Computed values

[r2SCAN+rVV10] Sc₂Te₅O₁₃(001) surface in P1̄, triclinic, terminated by Te (out of TeO), with O (out of TeO) and O beneath: surface energy = 0.41 J/m2